First-principles data

tetragonal Y4MnFe3Si4 (space group P-4m2) | DFT-PBE | density of states within about 0.4 eV of the Fermi level 0.967 states/eV per atom | spin polarisation near the Fermi level -17.85 % | largest spin moment on one atom 2.592 μB
cubic MnFe2O4 (space group Fd-3m) | DFT-PBEsol | density of states within about 0.4 eV of the Fermi level 0.746 states/eV per atom | spin polarisation near the Fermi level -70.01 % | largest spin moment on one atom 3.980 μB; vs experimental value: ordered moment = 4.6 μB (spinel, for Mn, 4.2 K, tetrahedral A-site average, about 81% Mn, rest Fe, neutron diffraction)
monoclinic CrGa4 (space group C2/m), (001) plane strained biaxially by +1% | DFT-PBEsol | density of states within about 0.4 eV of the Fermi level 0.506 states/eV per atom | largest spin moment on one atom 2.648 μB
VO2(B) (space group C2/m) | DFT-PBE | density of states within about 0.4 eV of the Fermi level 0.417 states/eV per atom | spin polarisation near the Fermi level 92.37 % | largest spin moment on one atom 1.165 μB
W3Mo5N8 (space group P-3m1) | DFT-PBEsol | density of states within about 0.4 eV of the Fermi level 0.378 states/eV per atom
Mo3ReS8 (space group Imm2), +2% biaxial strain in the (001) plane | DFT (LDA) (remark: doubtful) | density of states within about 0.4 eV of the Fermi level 0.258 states/eV per atom
xifengite (Fe5Si3), (0001) biaxial strain, ε∥ = -3.6%, ε⊥ = 0 | DFT (r2SCAN) | density of states within about 0.4 eV of the Fermi level 0.601 states/eV per atom | spin polarisation near the Fermi level -44.86 % | largest spin moment on one atom 1.987 μB; vs experimental value: unstrained Fe5Si3 (D8_8 (Mn5Si3 type), P63/mcm): ordered moment = 1.05 μB (for Fe, 0 K, 4d site)
monoclinic AgAlTe2 (space group Pm), +3% uniaxial deformation along [100], cell otherwise fixed | DFT (LDA) (remark: doubtful: the average over energy may be far from the value at the Fermi level itself, and can even change the other way) | density of states within about 0.4 eV of the Fermi level 0.479 states/eV per atom
trigonal LiNbS2 (space group P-3m1) | DFT-PBE | density of states within about 0.4 eV of the Fermi level 0.328 states/eV per atom
hexagonal CrNbN2 (space group P-6m2), opposite spins on successive (10-10) layers | DFT-PBEsol | density of states within about 0.4 eV of the Fermi level 0.564 states/eV per atom | largest spin moment on one atom 0.828 μB | energy relative to the ferromagnetic start -8.25 meV per Cr atom
GaAl3P2N6 (space group P3m1) | DFT-PBE | density of states within about 0.4 eV of the Fermi level 0.137 states/eV per atom
monoclinic MoTe2, (001) plane strained biaxially by +3% | DFT (LDA) | density of states within about 0.4 eV of the Fermi level 0.413 states/eV per atom